crystal; symmetry; case; method; calculated bandgap energy [eV]
Th2N2Se; P-3m1; -; HSE06; 2.34
K2PbSnGeSe4; Cm; -; HSE06; 1.25
(001)-oriented NaCrF6 surface; Fm-3m; 8.1 Å thick film; HSE06; 2.89
(11-20)-oriented SrPt2Ge surface; P63/mmc; 10.8 Å thick film; PBEsol; 0.00
Ta5Nb2Ni6; R-3m; (10-11) surface, 12.5 Å film; HSE06; 0.00
W2IrRh; -; (110) slab, ca. 8 Å thick, outermost rhodium exchanged for copper; PBEsol; 0.00
HfZrIr4Zn2; I-4m2; -; TM; 0.00
BaBi2F12; P-1; -; r2SCAN+D4; 3.49
TaPtSe5; Cmcm; -; LDA; 0.00
Na2Li2ZrS2O2; C2/m; -; HSE06; 2.59
CaZn3Ge2; C2/m; -; HSE06; 0.00
RuCu2Al6; P-3m1; -; r2SCAN; 0.00
(10-11)-oriented CaY3 surface; P63/mmc; 8.5 Å thick film; HSE06; 0.00
CaPbAg2Bi2; Cm; -; HSE06; 0.00
(100)-oriented Cu4Zn4Al surface; I4/mmm; 7.8 Å thick film; HSE06; 0.00
MgCu5; R32; -; BEEF-vdW; 0.00